First-principles data

Calculations on a (101)-oriented Cd2Ge2As3P surface [No. 5] with r²SCAN+rVV10 yield a surface energy σ of 0.75 J/m2.
Calculations on MnBeB3 [No. 11] with r2SCAN meta-GGA yield a ρ of 4.22 g/cm3, a cohesive energy E_c of 5.25 eV per atom and a DOS at the Fermi level of 0.114 per eV per atom.